RPBE on r2SCAN geometries gives the recoil ejection of Si from the surface of NH₂ + H on Si(100)-(2×1), one each per dimer, NH₂ same-side along the row (kick along the outward normal to the Si atom, which has 4 Si-Si bonds to the surface and lies 3.49 Å below the highest atom, 1.18 nm² cell at 0 K) (remark: the same calculation in r2SCAN missed its lab check on differences between elements' cohesive energies) a ΔE for removal of neutral Si to infinity (all atoms frozen) of 8.11 eV. HSE06 on r2SCAN geometries predicts that the recoil ejection of AlCl2 from the surface of OH-terminated a-Al₂O₃, reconstructed, with 5.4 Cl/nm² substituted for OH (kick along the outward normal to the group AlCl2 as a whole, which has 2 Al-O bonds to the surface and whose Al lies 1.77 Å below the highest atom, 1.11 nm² cell at 0 K) (remark: not checked against measurements; a learned potential made the glass) has an unrelaxed removal energy of neutral AlCl₂ (all atoms fixed) of 7.95 eV.